Calculated properties

At the CCSD(T) with measured sublimation enthalpies level, the reaction AlH3(N(CH3)3)(g) + MoO2I2(g) → Mo(s) + 1/2 AlI3(g) + 1/2 AlI(g) + HCN(g) + 2 CO(g) + 11/2 H2(g) shows a ΔH(298 K) of reaction of 2.81 eV.